Computed values

Task: estimate the HSE06 result for Ga4Al2Sb5As [C222, #21].
Answer: formation energy 0.0 eV per atom

Task: estimate the MACE-MPA-0+D3(BJ) (machine-learned potential) result for Cu3AgCl4 [I-42m, #121] ((001) in-plane biaxial strain of +0.8%).
Answer: lowest optical phonon at the zone centre (negative if imaginary) 19.05 cm⁻¹

Task: estimate the r²SCAN result for LaScCu2O2Te2 [P4mm, #99] (remark: doubtful).
Answer: lowest optical phonon at the zone centre (negative if imaginary) 33.13 cm⁻¹

Q: What does HSE06 give for Pt2B [Pnnm, #58]?
A: The formation energy is -0.4 eV per atom.

Task: estimate the PBEsol result for Li2CdSiSeS2Te [P1, #1].
Answer: longitudinal speed of sound in a polycrystal 3.952 km/s, transverse speed of sound in a polycrystal 2.025 km/s and elastic Debye temperature 237.6 K

Task: estimate the LDA result for YInAl2N4 [I-4, #82] ((001) in-plane biaxial strain of +3%).
Answer: volume 13 Å³ per atom

Task: estimate the PBEsol result for BaSrMg4 [F-43m] (remark: without LO-TO splitting).
Answer: highest zone-center phonon frequency 232 cm⁻¹

Task: estimate the LDA result for CdScSe2 [P4/mmm, #123].
Answer: density of states within about 0.2 eV of the Fermi level 0.476 states/eV per atom and mean Fermi velocity 5.681 10⁵ m/s

Task: estimate the HSE06 result for PtAlSi [F-43m, #216] (lattice parameters set to PtGaSi values).
Answer: calculated band gap 0.0 eV

Q: What does r²SCAN give for FePt2Rh [I-4m2, #119] (external pressure of 4 GPa) (remark: without LO-TO splitting)?
A: The highest zone-center phonon frequency is 199 cm⁻¹.

Task: estimate the r²SCAN result for W3Ta [Ama2, #40].
Answer: formation energy 0.1 eV per atom

Task: estimate the HSE06 result for BaAuZn2Si [I4mm].
Answer: formation energy -0.4 eV per atom